First-principles data

At the r2SCAN+rVV10 level, the reaction O-H* + O-Ti(C5Me5)(OMe)2* → (O)2Ti(C5Me5)(OMe)* + MeOH (later ligand exchange; following O-H* + Ti(C5Me5)(OMe)3 → O-Ti(C5Me5)(OMe)2* + MeOH; the grafted Ti is bonded to one O of the surface) on a-SiO2 surface with an areal OH density of 4.1 × 10¹⁴ cm⁻² (simulation cell of area 1.45 nm²) (remark: may be largely strain; one patch of a glass that a learned potential made) shows a highest occupied level of the slab relative to the vacuum level after the reaction and removal of any gaseous product of -5.72 eV, a post-reaction slab LUMO (vs. vacuum, any volatile product removed) of -2.37 eV and a μ_after − μ_before for the surface in this step (per cell, outward component, without any gaseous product) of 0.01 e Å.